Simulation summary

| formula | space group | system | method | remark | result | measured |
|---|---|---|---|---|---|---|
| GeHfO$_4$ | No. 65 | (100) face, 9.8 Å thick | optB86b-vdW | - | ionization potential 7.92 eV | - |
| SrPd2As2 | P4/nmm | (100) surface, 8.8 Å film | GGA-PBEsol | - | mean distance to the nearest neighbour 2.614 Å; distance between the film's outermost nuclei 6.981 Å; shortest distance between two atoms 2.448 Å | - |
| diamond cubic Si | Fd-3m | (001) surface, 5.4 Å film, hydrogen-capped | WC | - | ionization potential 5.37 eV | - |
| SnGeSSe | P21/m | sheet, 1 layer | DFT-LDA | - | ionization potential 5.04 eV | - |
| sphalerite-type CdSe | - | - | GGA-PBEsol | - | highest zone-centre vibration of the computed cell 182.7 cm⁻¹ | - |
| AlBN$_2$ | No. 115 | - | r2SCAN meta-GGA | - | highest zone-centre vibration of the computed cell 951.5 cm⁻¹ | - |
| L10 NiFe | P4/mmm | (110) surface, 8.7 Å film | GGA-PBEsol | - | work function 4.71 eV | - |
| Ge$_4$Si$_3$Sn | No. 38 | - | GGA-PBE | - | lattice constant a 4.064 Å; lattice constant b 8.161 Å; lattice constant c 11.53 Å | - |
| PtS$_2$ | - | sheet | r2SCAN meta-GGA | - | electron affinity 4.60 eV | - |
| CsF$_6$RbSn | No. 156 | (11-20) face, 9.3 Å thick | PET-MAD-S 1.6+D3(BJ) (machine-learned potential) | - | surface energy 0.45 J/m² | - |
| BrCsI$_2$Pb perovskite | No. 123 | - | PBE+D3(BJ) | - | hole mass (harmonic mean over directions) 0.146 m_e | - |
| stishovite (O$_2$Si) | - | (100) face, 10.5 Å thick | non-SCC DFTB (tight binding) | - | surface energy 0.88 J/m² | O2Si (amorphous): mean surface energy = 0.259 J/m² (296 K, surface in air, HF solution calorimetry) |
| HfO$_8$Ti$_3$ | No. 21 | Nb$_{Ti}$ center (site 1 of 2), 1/9 substitution | r2SCAN meta-GGA | doubtful | net spin moment of the cell 0.481 μB; largest spin moment on one atom 0.075 μB | - |
| NTiZr | No. 65 | O$_{N}$ center (next to 4 Ti and 2 Zr), 1/8 substitution | DFT-LDA | - | density of states within about 0.4 eV of the Fermi level 0.574 states/eV per atom | - |
| LuS$_3$Y | No. 155 | - | MACE-MPA-0 (machine-learned potential) | - | bulk modulus 69 GPa | - |
| Ni$_2$SSe | No. 187 | - | GGA-PBE | - | bulk modulus 126 GPa | - |